Task: estimate the r2SCAN+rVV10 result for an inhibitor layer of butanoic acid (bound by nPrCOOH + OH* → C4H7O2* + H2O) on amorphous Al2O3 surface with an OH density of 7.2 nm⁻² (1.11 nm² surface unit cell, packing density 0.9 molecules/nm²) (remark: one patch of a glass that a learned potential made; the slab has a lower form).
Answer: mean d_O-Al at the adsorbate-surface interface 1.99 Å, mean Bader charge of the largest adsorbed fragment of a molecule -0.89 e and change in the cell's dipole moment from the uninhibited surface (positive if its positive end points outward) 0.44 e Å